DFT results

Crystal & Case & Theory & Remark & Result \\
\hline
Pt in place of one Ti atom 5.1 Å below the Si/Ti-terminated TiSi(210) surface & axes b < c < a & BEEF-vdW on rescaled rev-vdW-DF2 geometries & the same calculation in rev-vdW-DF2 missed its lab check on pure metals & formation energy of substitutional Pt on the Ti site (referenced to the elemental solids) 1.73 eV \\
substitutional I replacing one Ti atom at a depth of 4.2 Å beneath the TiN(100) surface & - & RPBE on rescaled rev-vdW-DF2 geometries & the same calculation in rev-vdW-DF2 missed its lab check on pure metals & reaction energy for substituting I for Ti, consuming HI(g) and yielding ½ H2(g) and Ti(s) 11.58 eV \\
Sc substituting for one Ir atom at a depth of 3.8 Å in Ir(100) & - & r²SCAN+rVV10 on rescaled rev-vdW-DF2 geometries & the same calculation in rev-vdW-DF2 missed its lab check on pure metals; the real surface reconstructs, unlike this one & formation energy of substitutional Sc on the Ir site (referenced to the elemental solids) -2.08 eV \\
Li_Ni in a-Ni50Ta50 & site average & RPBE on r²SCAN geometries & not checked against measurements; a learned potential made the glass; only 2 sites gave a value & substitution energy with bulk Li and bulk Ni as reference states 1.26 eV \\
Si-terminated NbSi2(10-12) slab with Pd substituted at one Si site 0.4 Å below the surface & - & BEEF-vdW on rescaled rev-vdW-DF2 geometries & the same calculation in rev-vdW-DF2 missed its lab check on pure metals & formation energy of substitutional Pd on the Si site (referenced to the elemental solids) 0.45 eV; impurity segregation energy, E(this site) − E(same site type 4.1 Å deep) -1.09 eV \\
Ag_Ti in a-Ru50Ti50 & site average & RPBE on r²SCAN geometries & not checked against measurements; a learned potential made the glass; only 1 site gave a value & substitution energy with bulk Ag and bulk Ti as reference states 1.69 eV \\
Al-terminated NiAl(100) slab with Sb substituted at one Al site 2.9 Å below the surface & - & RPBE on rescaled rev-vdW-DF2 geometries & the same calculation in rev-vdW-DF2 missed its lab check on pure metals; the clean slab may be magnetic & ΔE for host + SbH3(g) → host with Sb in place of one Al + 3/2 H2(g) + Al(s) 1.10 eV \\
Ag_Nb in a-Ni60Nb40 & site average & RPBE on r²SCAN geometries & not checked against measurements; a learned potential made the glass; only 2 sites gave a value & substitution energy with bulk Ag and bulk Nb as reference states 0.86 eV \\
Nb_Cu in a-Cu50Zr50 & site average & PBEsol on r²SCAN geometries & not checked against measurements; a learned potential made the glass & substitution energy with bulk Nb and bulk Cu as reference states 1.12 eV \\
single Nb-for-Ti substitution 1.0 Å deep in the Si-terminated C49-TiSi2(021) slab & axes a < c < b & rev-vdW-DF2 & this method missed its lab check on pure metals; the real surface would probably be partly covered by its own adatoms & formation energy of substitutional Nb on the Ti site (referenced to the elemental solids) 0.27 eV; impurity segregation energy, E(this site) − E(same site type 4.5 Å deep) -0.04 eV \\
Rh_Ta in TaSi2(10-12) (Si-terminated, site depth 3.3 Å) & - & BEEF-vdW on rescaled rev-vdW-DF2 geometries & the same calculation in rev-vdW-DF2 missed its lab check on pure metals & formation energy of substitutional Rh on the Ta site (referenced to the elemental solids) 0.53 eV; impurity segregation energy, E(this site) − E(same site type 4.2 Å deep) -0.38 eV \\
Ga_Si in ScSi(010) (Sc-terminated, site depth 2.1 Å) & b > a > c & r²SCAN+rVV10 on rescaled rev-vdW-DF2 geometries & the same calculation in rev-vdW-DF2 missed its lab check on pure metals; run without spin, though it may be magnetic & ΔE for host + GaH3(g) → host with Ga in place of one Si + 3/2 H2(g) + Si(s) -1.33 eV; impurity segregation energy, E(this site) − E(same site type 5.4 Å deep) -0.10 eV \\
one Sb atom in Ru(10-11) (substitutional site, top surface layer) & - & BEEF-vdW on rescaled rev-vdW-DF2 geometries & the same calculation in rev-vdW-DF2 missed its lab check on pure metals & ΔE for host + SbH3(g) → host with Sb in place of one Ru + 3/2 H2(g) + Ru(s) -3.28 eV; impurity segregation energy, E(this site) − E(same site type 4.4 Å deep) -2.71 eV \\
Zr_Ta in a-Ta40W35Si25 & site average & RPBE on r²SCAN geometries & not checked against measurements; a learned potential made the glass; only 2 sites gave a value & substitution energy with bulk Zr and bulk Ta as reference states -0.01 eV \\
W_Ni in a-Ni55W45 & site average & RPBE on r²SCAN geometries & not checked against measurements; a learned potential made the glass & substitution energy with bulk W and bulk Ni as reference states 0.63 eV \\
Ag_W in a-Ni55W45 & site average & RPBE on r²SCAN geometries & not checked against measurements; a learned potential made the glass; only 1 site gave a value & substitution energy with bulk Ag and bulk W as reference states 1.45 eV \\